crystal; system; theory; remark; second-moment width √M2 of the full In, Ga and H ESR hyperfine envelope [mT]; overall ESR hyperfine broadening from In, Ga and H nuclei (standard deviation σ, single dominant nucleus excluded) [mT]; participation ratio (PR) of the spin density as a fraction of a roughly 170-atom cell
InGaZnO4 with an amorphous structure; "O vacancy (charge +1; the missing O was bonded to 1 In and 3 Zn; nearest metals Zn at 1.9 Å, Zn at 2.0 Å, In at 2.2 Å, Zn at 2.4 Å and Ga at 3.4 Å)"; LAK on r2SCAN geometries; "not checked against measurements; a learned potential made the glass; it may ionize in a larger cell; this form is never the stable one in HSE06"; 492.4; 27.9; 0.046